gaseous SeH(SMe) | PBE0-D3(BJ) | Se-H bond distance, center to ligand: 1.474 Å | Se-S bond distance, center to ligand: 2.180 Å | IAO partial charge of the central Se atom: -0.04 e | Bader charge of the central Se atom: 0.19 e
gaseous SeH(NHMe) | PBE0-D3(BJ) | Se-H bond distance, center to ligand: 1.484 Å | Se-N bond distance, center to ligand: 1.837 Å | IAO partial charge of the central Se atom: 0.15 e | Bader charge of the central Se atom: 0.45 e